First-principles data

Compound, Symmetry, System, Method, Remark, Theoretical smallest valence-to-conduction band gap at the same k-point [eV], experiment
C14H14Br2N2OZn, P-1, -, r2SCAN+D3(BJ), doubtful: the cell isn't fully relaxed, 2.164, -
C₅H₃I₂N, "Fmm2, No. 42", +0.75% uniaxial strain along [100], DFT-LDA, -, 3.454, -
chalcopyrite zinc germanium arsenide, -, at 1 GPa, GGA-PBEsol, -, 0.232, "ZnGeAs2 (chalcopyrite, I-42d) at ambient pressure: band gap 1.15 eV (at Γ)"
BaAl₂PbO₆ (barium aluminum lead oxide), "R-3, No. 148", -, DFT-LDA, -, 2.791, -
RbYCl₂Br₂, "R3m, No. 160", -, GGA-PBEsol, -, 4.081, -
tetragonal lanthanum vanadate, "I4₁/amd, No. 141", -2% uniaxial strain along [100], HSE, -, 4.573, -
Sr₂ZnO₃ (strontium zinc oxide), "P-3m1, No. 164", on the lattice of Ca2ZnO3, r²SCAN, -, 3.961, -
SiSn, "P6₃mc, No. 186", -, r2SCANh, -, 1.000, -